wurtzite gallium nitride, vacant nitrogen site complexed with cadmium incorporated on the gallium sublattice, charge 0, atom: Cd with 3 N at 2.24 Å and 3 Ga at 2.84 to 2.87 Å, part of the defect; r²SCAN ΔSCF (remark: such values missed their lab check, which had only other elements); ΔEB(Cd 3d) relative to Cd_Ga (q = -1) 1.11 eV; Cd 3d initial-state CLS vs. Cd_Ga (q = -1) 1.48 eV; final-state component of the Cd 3d CLS (vs. Cd_Ga with q = -1) -0.37 eV
sphalerite-type cadmium telluride, hydrogen interstitial complexed with the hydrogen interstitial, charge 0, atom: Cd with 4 Te at 2.83 to 2.84 Å, 5.4 Å from the defect; r²SCAN ΔSCF (remark: such values missed their lab check, which had only other elements); Cd 3d XPS chemical shift relative to the defect-free host -0.01 eV; initial-state component of the cadmium 3d XPS chemical shift, referenced to the defect-free host -0.01 eV; final-state contribution to the Cd 3d core-level shift relative to the perfect crystal 0.00 eV
cubic gallium phosphide, hydrogen interstitial complexed with cadmium incorporated on the gallium sublattice, charge 0, atom: Cd with 1 H at 1.99 Å and 3 P at 2.44 Å, part of the defect; r²SCAN ΔSCF (remark: such values missed their lab check, which had only other elements; one k-point can split like atoms by about 0.3 eV); ΔEB(Cd 3d) relative to Cd_Ga (q = -1) 0.95 eV; Cd 3d initial-state CLS vs. Cd_Ga (q = -1) 0.89 eV; final-state component of the Cd 3d CLS (vs. Cd_Ga with q = -1) 0.06 eV